First-principles data

crystal & functional & binding energy E_b of adsorbed NF₃ [kJ/mol] & ρ [g/cm³] & largest cavity diameter [Å] & largest free sphere diameter [Å] \\
\hline
Mg2(difluoroterephthalate)(difluoroterephthalate)(pyrazine) & PBE-D3 & 16.6 & 0.744 & 8.65 & 7.2 \\
dabco-pillared Mg₂ framework with 1:1 difluoroterephthalate and terephthalate linkers & r²SCAN-D4 & 21.0 & 0.743 & 9.09 & 7.3 \\